Calculations on NH$_3$(a) + F(a) → NH$_2$(a) + HF(a) on tetragonal MoSi$_2$(112) (Si-terminated) with r2SCAN+rVV10//rev-vdW-DF2 (remark: the same calculation in rev-vdW-DF2 missed its lab check; the top lies below the separated reactants or products) yield an activation barrier with respect to the separately adsorbed reactants of 1.28 eV. Calculations on Cl on O's site in amorphous InGaZnO4 (cooled at 270 K/ps) (charge +1, as a chloride ion, with Cl bonded to Ga at 2.25 Å, Zn at 2.42 Å, Zn at 2.77 Å) with r²SCAN (remark: a learned potential made the glass) yield a maximum harmonic wavenumber ν̃_max of the defect atoms, host held fixed of 293 cm⁻¹ and a QTAIM charge of that Cl atom of -0.64 e. With HSE06 ΔSCF on r2SCAN+rVV10 geometries, we obtain for a C atom (in C3H9Si; bonded to 3 H and Si; C-Si 1.86 Å; one of 2 alike) of the adsorbed product of the step SiMe3(NMe2) → SiMe3* + NMe2* on clean rutile TiO$_2$(110) surface (θ = 0.87 nm⁻²) (remark: not checked against measurements; the product may have lower forms) a shift in carbon 1s binding energy from its value for C bonded to 3 H and one Si in N,N-dimethyltrimethylsilylamine vapour of -0.16 eV. Calculations on HfCl4 adsorbed on a full inhibitor layer of butylamine (bound by BuNH2 → C4H10N* + ½ H2; 2.5 per nm²) on bare Ru(0001) (1.57 nm² cell, gas at 10 Pa) with transition-state theory on optB88-vdW//r2SCAN+rVV10 (remark: not checked against measurements; with estimated vibrations) yield a log10 θ$_{mol}$,eq (fractional, non-reactive) at 250 °C of -4.1. With transition-state theory on rev-vdW-DF2//r2SCAN+rVV10, we obtain for the reaction NMe3 → C3H8N* + H* (by C-H scission; NMe3 = trimethylamine) on Cu(111) (clean surface) (A = 0.88 nm², P = 10 Pa) (remark: this method missed its lab check on sticking probabilities; assumes that the H is carried off) a log10 of the net turnover frequency in s⁻¹ at 150 °C, neglecting competing reactions of -1.6, a log10 of the net turnover frequency in s⁻¹ at 250 °C, neglecting competing reactions of -1.1, a log10 of the net turnover frequency in s⁻¹ at 350 °C, neglecting competing reactions of -0.7 and a log10 of the net turnover frequency in s⁻¹ at 450 °C, neglecting competing reactions of -0.4. Calculations on gaseous GeI4 (name: germanium tetraiodide) with B2GP-PLYP-D3(BJ)//ωB97X-D3(BJ) yield a vertical IP of 9.43 eV. Calculations on TaF$_5$ on the (101) face of low-cristobalite SiO$_2$ bearing 4.9 single silanol groups per nm² (undissociated, 0.61 molecules/nm²) with rev-vdW-DF2//r2SCAN+rVV10 (remark: the same calculation in r2SCAN+rVV10 missed its lab check; counts from the monomer, though the vapour can be largely dimers) yield an E$_{ads}$ (negative for stable adsorption) of -1.14 eV. With HSE06, we obtain for a Fe$_{\mathrm{Ga}}$ center in beta-Ga$_2$O$_3$ (charge 0, spin 5/2, on the Ga site with 6 O at a mean 2.00 Å, about Cs symmetry, nucleus: O with 2 Ga at 1.83 Å and 1 Fe at 1.96 Å, 1.96 Å from the atom with the most spin) a ¹⁷O isotropic hyperfine coupling constant of -15.8 MHz, a ¹⁷O dipolar hyperfine coupling T (A∥ = a$_{iso}$ + 2T) of -1.95 MHz, a quadrupolar coupling constant χ of oxygen-17 of 5.88 MHz, a nuclear quadrupole coupling asymmetry η of 0.18, a Voronoi atomic spin population ρ of 0.109 electrons and a net s-electron spin within the atom's projector augmented-wave sphere of 0.009 electrons. Calculations on a free-standing 0.63 nm thick (100) film of Mo (Im-3m) (4 atomic layers, with 10.1 Cl atoms/nm² adsorbed in an ordered layer on the top face, 300 K, current along [001]) with PBEsol on rescaled r2SCAN geometries (remark: not checked against measurements; the adsorbed atoms are so close that they probably repel and overlap; for the clean film: functionals differ widely on its moments) yield a G$_{bal}$/G$_{bal}$,clean along the same crystal direction of 0.439. With harmonic transition-state theory on RPBE//rev-vdW-DF2, we obtain for the reaction SiHBr* → SiBr* + H* on Si-terminated C49-TiSi2(021) (axes a < c < b) a 200 °C forward rate constant, log10(k/s⁻¹) of 10.6, a 300 °C forward rate constant, log10(k/s⁻¹) of 11.1, a 400 °C forward rate constant, log10(k/s⁻¹) of 11.4 and a common logarithm of the rate constant of the back reaction in s⁻¹ per site, at 300 °C and unit coverages of 6.9. Calculations on an unsupported 6-cation-layer HfO$_2$ (110) slab cleaved from the tetragonal P42/nmc phase (hkl in the 3.6 × 3.6 × 5.2 Å cell setting, 1 NH$_3$/26 Å² adsorbed on each face) with PBEsol on r2SCAN+rVV10 geometries (remark: not checked against measurements) yield an energy of the parent bulk crystal relative to the bulk monoclinic (P21/c) phase of 134.8 meV per cation. With RPBE//r2SCAN+rVV10, we obtain for the removal of one surface atom as SiBr2(g) on Si(100) slab with Br surface coverage of 1.7 atoms per square nanometre, built from the bare p(2×2) surface with buckled dimers (1.18 nm² supercell) (remark: not checked against measurements; an upper bound) an energy of removal at the most favourable site found, using surface ligands where any are needed of 4.25 eV. With binary-encounter-Bethe (BEB) theory on Hartree-Fock orbitals with an ωB97M-V threshold, we obtain for gaseous BMeBr (name: bromo(methyl)boron) (remark: not checked against measurements) a maximum of the total ionization cross section σ$_{ion}$(E) for electron collisions of 8.92 Å² and an electron ionization (EI) cross-section peak energy of 66 eV. With ωB97X-D3(BJ), we obtain for the gas-phase reaction between MoOCl$_4$ and BH$_3$ yielding the addition product MoH(BH$_2$O)Cl$_4$ (remark: a species has a lower, rearranged form) a Hirshfeld charge at the Mo center of the product of 0.73 e and a Hirshfeld charge at the B center of the product of 0.22 e. Calculations on a N$_{\mathrm{O}}$ center in cubic O$_3$Sc$_2$ (lowest formation energy configuration for each q) with HSE06 (remark: the supercell may bias an open shell's anisotropy; not checked against measurements) yield a min. slope of formation energy vs. (001) biaxial tensile strain across orientational variants of the defect, q = +2, E$_F$ = VBM of -138 meV/%, a maximum dE_f/dε over defect orientations for biaxial tensile strain in the (001) plane, q = +2, E$_F$ at the VBM of 47 meV/%, a rate of change of the formation energy with uniaxial-stress tensile strain along [110], q = +2, Fermi energy at the valence band edge, lowest value over orientations of -65 meV/% and a max. dE_f/dε over orientations (uniaxial stress ∥ [110], tensile ε > 0, q = +2, E$_F$ = E$_{VBM}$) of 53 meV/%. With ωB97M-V/SMD//B3LYP-D4, we obtain for Sn-O bond breaking (Sn-oxo resist model cluster: Sn(CH$_3$)(OH)$_2$-OSn(OH)$_2$CH$_3$, reagent: H$_3$PO$_4$, solvent: water) (3 additional explicit H₂O, etchant at 1 mol L⁻¹, path starting with binding of the new group at the metal center) (remark: this method missed its lab check; no saddle was found, so a constrained structure stands in for it; includes the metal's uptake of water; the metal may hold too few waters; forms with a further bridge, which can be much lower, were left out) an electronic energy of TS1 (Sn–O bond formation) relative to the isolated reactants of -90.4 kJ mol⁻¹ and a ΔE(TS3, Sn–O cleavage) relative to isolated reactants of -95.9 kJ mol⁻¹.